Simulation summary

According to HSE06, monoclinic RaBe(AsO4)F (No. 9) has a calculated lowest direct bandgap of 6.67 eV.
According to r²SCAN, rhombohedral ScAl(BO3)2 (No. 148) has an energy of the self-trapped hole level above the valence band maximum of 2.17 eV and a self-trapping energy EST of a hole of 0.722 eV.
At the r²SCAN level, Sc4AsSe4 (I4/m) shows a ρ of 4.69 g/cm^3, a signed distance to the hull of all other phases (positive above) of 78 meV per atom, a cohesive energy per atom of 5.04 eV per atom and an electronic density of states at the Fermi level N(EF) of 0.30 per eV per atom.
According to r2SCAN+rVV10, orthorhombic potassium thorium selenide K2Th2Se5 (No. 64) has a ρ of 5.92 g/cm^3, a signed distance to the hull of all other phases (positive above) of 15 meV per atom and a cohesive energy per atom of 5.02 eV per atom.
According to r2SCAN+U, Ba16PbCo15O48 (P-1) has a formation enthalpy of -1.94 eV per atom.
At the r²SCAN level, post-perovskite CaRhO3 shows an elongation of the equilibrium crystal habit of 1.12, a flatness of the Wulff construction of 1.12, a fractional area of the dominant set of symmetry-equivalent faces on the Wulff polyhedron of 44 %, a weighted surface energy γ̄ (Wulff shape) of 1.30 J m⁻², an E_f of a 5 nm nanoparticle of -1.796 eV per atom and a Wulff shape sphericity Ψ of 0.88.
At the r2SCAN+rVV10 level, tetragonal lithium calcium tin nitride LiCaSnN (No. 107) shows a total magnetic moment per atom of 0.00 μ_B/atom.
According to r2SCAN+rVV10, La3Ga4Ge4 (Immm) has a cell volume per atom of 22.3 Å^3/atom.
According to r²SCAN, tetragonal Li2CaSiO4 (lithium calcium silicate) (No. 121) has a total magnetic moment per atom of 0.00 μ_B/atom.
In the lab, La2O3 (P-3m1) shows an electronic permittivity of 4 (refractive index squared). At the HSE06 level, hexagonal lanthanum oxide (No. 164) shows a high-frequency dielectric constant ε∞ of 4.16, a frequency of the lowest-lying optic mode at the zone centre of 103 cm-1 and a highest zone-centre phonon wavenumber with the longitudinal-optical (LO) correction of 570 cm-1.
According to r²SCAN, tetragonal titanium zinc antimonide Ti5ZnSb2 (No. 140) has a cell volume per atom of 17.6 Å^3/atom.
At the r²SCAN level, orthorhombic Ba-Ag-Ga compound BaAg4Ga2 (No. 65) shows a total magnetic moment per atom of 0.00 μ_B/atom.
According to r²SCAN, cubic Au-Zr-Ga compound Au2ZrGa (No. 225) has a total magnetic moment per atom of 0.00 μ_B/atom.
According to r²SCAN, orthorhombic iron boride Fe3B2 (No. 65) has a total magnetic moment per atom of 1.44 μ_B/atom.
According to r²SCAN, tetragonal nickel copper germanide Ni12CuGe3 (No. 123) (remark: the magnetic order is undecided) has a total magnetic moment per atom of 0.20 μ_B/atom.
According to HSE06, as a correction to r2SCAN, α-gadolinium pyrosilicate(001) surface has an E_vac − EC (HSE06) of 1.37 eV and an ionisation energy calculated with HSE06 of 7.78 eV.